| formula | space group | system | method | computed smallest direct gap [eV] |
|---|---|---|---|---|
| ZrHf2S2Se4 | P3m1, trigonal | on the lattice of ZrPt2S2Se4 | r2SCAN+D3(BJ) | 0.789 |
| GaAlAsSb | P3m1, trigonal | - | HISS | 0.633 |
| Ba2ZrGeO6 | P4/mmm | - | HSE | 3.738 |
| SbNS2F6 | C2/m, monoclinic | at 1 GPa | DD-PBE0 | 4.983 |
| Cu2ZnSnS2Te2 | Fmm2, orthorhombic | - | r2SCANh | 0.432 |
| Ba2ZrTiO6 | Fm-3m, cubic | -1.5% uniaxial strain along [111] | HSE | 3.810 |
| ScAlN2 | P4/mmm | - | HSE | 1.808 |
| LiYSe2 | P-3m1, trigonal | - | LDA+SOC | 1.983 |